First-principles data

Task: estimate the r2SCAN+rVV10 result for the etch step H(g) → H (on its neighbour Si), with the surface's Ge-Si parted (the first reaction of H• near the Ge-Si dimer bond of (*Si)2(*SiCl)GeCl) on 2×1-reconstructed Si0.5Ge0.5(100) surface, one Cl per dimer atom (near the site: one Si atom starts bonded to Cl at 2.04, Ge at 2.38, Ge at 2.39, Ge at 2.46 Å, 1.22 nm² cell) (remark: its electronic state is in doubt; one random arrangement of the alloy).
Answer: ΔZPE of reaction (separated reactants → product) 0.21 eV